Calculated properties

PBEsol predicts that BaCa2PSb [P4mm, No. 99] has a volume of 36.8 Å³/atom.

LDA gives the Y-Nb-Al compound YNb2Al4 [I4/mmm, No. 139] a volume of 17.7 Å³/atom.